Calculated properties

With optB88-vdW on rev-vdW-DF2 geometries, we obtain for an ordered monolayer of the phosphonic acid C6H7O3P (R-PO(OH)2 → RPO3H* + ½ H2, R = phenyl) on pristine Cu(111) (5.21 molecules per square nanometre, with 2 in the computational cell) (remark: not checked against measurements; noisy by about 0.05 eV) a bare-substrate work function of 5.08 eV.